Calculated properties

Formula & Space group & Case & Functional & Remark & Result & measured \\
\hline
InGaSe$_2$ & No. 160 & two-dimensional structure, 1 layer & PBE+D3 & doubtful & VBM depth below vacuum 6.05 eV & - \\
Y$_2$Re$_4$Si$_2$BC & No. 12 & - & GGA-PBE & doubtful: the cell and its end members may not have kept one structure & excess enthalpy over a mechanical mixture of Cmcm YRe$_2$SiC and Cmcm YRe$_2$SiB -12.96 meV/atom & - \\
Ga$_2$AlPAs$_2$ & No. 156 & - & PET-OMAD-S (machine-learned potential) & - & bulk modulus 69 GPa & - \\
Fe3Ni & - & (111) film, about 8 Å thick, with Mo for the outermost Fe & GGA-PBE & - & net spin moment 0.55 μB/atom & - \\
Co$_2$NiAl & No. 139 & - & PET-OMat-S (machine-learned potential) & - & mean atomic volume 11.3 Å^3/atom & - \\
MgW(100) surface & No. 65 & 11.8 Å film & DFT-LDA & - & WF 3.25 eV & - \\
InGaSSe & R3m & - & PBE+D3(BJ) & - & directionally averaged hole effective mass (harmonic mean) 0.282 mₑ; G$_H$ 18.33 GPa; Young's modulus E in the Hill approximation 45.60 GPa; elastic stiffness c11 79.87 GPa; elastic stiffness c12 23.04 GPa & - \\
hexagonal diamond Si(10-10) surface & - & 6.7 Å film, hydrogen-capped & PBE0@PBE & doubtful: differences from other cells or methods may come from unequal k-meshes, smearings or other settings & calculated band gap 2.45 eV & bulk Si (4H, P63/mmc): optical gap = 1.2 eV (single crystal) \\
Au$_2$In$_3$Sn & No. 160 & neutral In monovacancy (VIn) (site 3 of 3), 24-atom cell & GGA-PBEsol & - & mean outward displacement of first-shell atoms from the defect site 0.037 angstrom; maximum host-atom displacement 0.117 angstrom & - \\
Sr2CuO4 & I4/mmm & (001) surface, 18.1 Å film & GGA-PBE & - & WF 3.65 eV & - \\
SrSnP & No. 129 & Sb-for-Sn substitution (SbSn), 12.5% Sb & GGA-PBEsol & - & density of electronic states g(E) within roughly 0.4 eV on either side of the Fermi level 0.266 states/eV per atom & - \\
InGaAlAs$_3$ & No. 156 & S-for-As substitution (SAs) (next to 1 Ga and 3 In), 1 in 12 & GGA-PBEsol & - & lattice parameter a 4.116 angstrom; c-axis lattice parameter 10.08 angstrom; mean dopant–neighbour distance over the 4 closest atoms 2.571 angstrom; lattice volume change on a per-atom basis 0.109 % & - \\